Computed values

SbAs2TeSe2 in P-3m1 / r2SCAN+D4 / formation energy 0.0 eV per atom
211 MAX phase Nb2AlC / DFT (PBEsol) / density 6.51 g/cm³ / energy above competing phases -22 meV/atom / states at Fermi level 0.42 per eV per atom [expt.: density = 6.34 g/cm³ (polycrystal)]
iridarsenite (iridium diarsenide) in P21/c / HSE06 hybrid DFT / computed least direct gap 1.61 eV
SrTiN2 in P4/nmm / the study of doping limits (r2SCAN, against HSE06's band edges) / p-type doping limit above the valence-band top 0.55 eV / n-type doping limit below the conduction-band bottom -1.19 eV
TiNb5C4 in C2/m / r2SCAN meta-GGA / bulk modulus 235 GPa
ThMn12-type titanium beryllide(321) surface / r2SCAN meta-GGA / surface energy 2.6 J/m²
m-Ni4B3 / r2SCAN meta-GGA / net magnetic moment 0.0 μB per atom
RbLiSe in P4/nmm / r2SCAN meta-GGA / net magnetic moment 0.0 μB per atom
MgSn2O5 in Cmcm / r2SCAN meta-GGA / density 5.46 g/cm³ / energy above competing phases 57 meV/atom / cohesive energy 4.90 eV/atom
CaLaPt in Pnma / r2SCAN meta-GGA / volume 28 Å³ per atom
Ruddlesden–Popper Sr3Ti2O7 in I4/mmm / the study of doping limits (r2SCAN, against HSE06's band edges) / n-type doping limit below the conduction-band bottom -1.34 eV / p-type doping limit above the valence-band top 1.29 eV
Lu2ZrO5 in Cmcm, neutral Lu vacancy / r2SCAN meta-GGA / change of the net moment by a vacancy 1 μB